First-principles data

Task: estimate the PBEsol result for Nb8 Sn1 (No. 139).
Answer: N(E) within ~0.4 eV of E_F 1.043 states/eV per atom

Q: What does rVV10 give for Ge at the Ga position (GeGa) in D03 Fe3Ga (1-in-8 replacement)?
A: The N(E) within ~0.4 eV of E_F is 1.016 states/eV per atom, the spin polarization near the Fermi level is -30.89 %, the total spin moment m_s of the cell is 47.67 μ_B and the largest single-site spin moment (m_max) is 2.394 μ_B.

Task: estimate the HSE06 result for Ge at the Al position (GeAl) in Al2 La1 Y1 (No. 123) (1-in-16 replacement).
Answer: substitution energy -0.42 eV

Q: What does SevenNet-0 (machine-learned potential) give for Cr2 Fe1 (No. 69)?
A: The compression modulus is 177 GPa.

Q: What does HSE06 give for Ag1 Ta1 Zr1 (No. 129)?
A: The calculated E_gap is 0.00 eV.

Q: What does rVV10 give for a two-dimensional crystal of Ge1 Ni3 Te2 (No. 194) (N = 2 layers)?
A: The N(E) within ~0.2 eV of E_F is 0.658 states/eV per atom.

Q: What does HSE06 give for Ag4 Au1 Ba5 (110) (No. 123) (slab thickness = 8.5 Å)?
A: The N(E) within ~0.2 eV of E_F is 0.837 states/eV per atom.

Q: What does HSE06 give for Pb3 S1 Se2 (010) (No. 11) (slab thickness = 8.5 Å)?
A: The electron affinity (EA) is 3.19 eV.

Q: What does HSEsol give for Ti at the Al position (TiAl) in Al1 Co2 Si2 (No. 164) (1-in-6 replacement)?
A: The N(E) within ~0.4 eV of E_F is 0.227 states/eV per atom.

Task: estimate the r2SCAN result for Mn1 Zn1 Zr2 (No. 123).
Answer: cell parameter a 4.554 Å and c lattice constant 3.307 Å

Q: What does LDA give for Ge at the Ga position (GeGa) (next to 8 Ga, 2 La and 2 Sc) in Ga6 La1 Sc1 (No. 123) (1-in-24 replacement) (remark: doubtful: it includes the strain energy of another functional's geometry)?
A: The substitution energy is 0.06 eV.

Task: estimate the PBEsol result for Ag2 Si1 Te3 (010) (No. 14) (slab thickness = 3.6 Å).
Answer: electron affinity (EA) 3.81 eV